DFT results

* luzonite (Cu₃AsS₄), arsenic-site bismuth, 1-in-4 replacement: rMS-RPBEl (remark: doubtful: it includes the strain energy of another functional's geometry) substitutional energy 0.3 eV
* Ta-Pt compound TaPt (space group P4/mmm, #123): r2SCAN calculated band gap 0.0 eV; vs measured: TaPt (phase not stated): band gap = 0 eV (a metal, no gap)
* lanthanum hafnium arsenide LaHfAs₂ (space group R-3m, #166), (10-10) slab, slab thickness = 9.2 Å: PBEsol E_vac − EF 3.7 eV
* scandium niobium oxide ScNbO₄ (space group C2/c, #15): r²SCAN+D3(BJ) formation energy per atom -3.4 eV per atom
* SrIn2Bi (space group Pmmn), (100) surface, 9.7 Å film: rev-vdW-DF2 near-Fermi-level density of states (DOS, window half-width ≈ 0.2 eV) 0.361 states/eV per atom
* strontium titanium oxide SrTi₂O₅ (space group C2, #5): r2SCAN calculated maximum bandgap in the neighbourhood of the Fermi energy 2.449 eV, calculated energy gap between occupied and unoccupied states 2.449 eV
* iron cobalt silicide FeCoSi (space group P-3m1, #164): PBEsol near-Fermi-level density of states (DOS, window half-width ≈ 0.4 eV) 0.784 states/eV per atom, degree of spin polarisation around EF -30.13 %, largest single-site spin moment (m_max) 2.640 Bohr magnetons, E_mix (ref. Fe₂Si and Co₂Si, both P-3m1) -2.679 meV per atom
* La3Ni7Cu2 (space group C2/m), (100) surface, 4.1 Å film: LDA (remark: doubtful: the average over energy may be far from the value at the Fermi level itself, and can even change the other way) near-Fermi-level density of states (DOS, window half-width ≈ 0.2 eV) 0.952 states/eV per atom
* Mg-Cu-Zn compound Mg₅CuZn₄ (space group P4/mmm, #123), neutral antisite zinc on the magnesium sublattice (site 3 of 3), calculated in a cell of 40 atoms: r2SCAN average outward relaxation of the first-neighbor shell around the defect -0.088 Å, largest atomic shift in the host crystal 0.332 Å
* Y-Ni-Zn compound YNi₂Zn₄, thin film exposing the (100) face, thickness ≈ 10 Å, indices referred to the ordered cell, Mg substituted for the outermost Zn: PBEsol mean distance to the closest neighbouring atom 2.523 Å, distance between the outermost atomic planes 9.393 Å, minimum distance d_min from a substitution site to any atom in the rest of the slab 2.659 Å
* Zn2SeTe (space group Pmm2), neutral Te-on-Zn antisite (next to 4 Te), 24-atom cell, from the pure elements: LAK (remark: doubtful: it includes the strain energy of another functional's geometry) ΔEf 4.0 eV
* Sc2Zn3Al (space group P63/mmc): MACE-MPA-0 (machine-learned potential) G_VRH 46.57 GPa, isotropic Young's modulus in the Voigt–Reuss–Hill (VRH) scheme 116.2 GPa, elastic stiffness constant C11 146.6 GPa, elastic stiffness constant C12 41.66 GPa, elastic stiffness constant C13 48.12 GPa, elastic stiffness constant C33 124.1 GPa
* Pt₂SnS₂Se₄ (space group C2/m, #12), neutral antisite platinum on the selenium sublattice (next to 3 Pt), calculated in a cell of 27 atoms: vdW-DF-cx calculated maximum bandgap in the neighbourhood of the Fermi energy 0.585 eV, calculated energy gap between occupied and unoccupied states 0.585 eV
* Nb-W-Mo compound Nb₂W₈Mo (space group C2/m, #12): PBEsol (remark: without LO-TO splitting) ω_max(Γ) 269 cm^-1
* V-Pd-Cu compound V₃PdCu (space group I4mm, #107), neutral palladium monovacancy, 25-atom cell, chemical potentials of the pure elements: r²SCAN+SOC (remark: doubtful: it includes the strain energy of another functional's geometry) ΔEf 2.0 eV
* scandium selenide Sc₂Se₃ (space group Fddd, #70), (001) slab, slab thickness = 11.4 Å: HSE06 E_vac − E_VBM 5.9 eV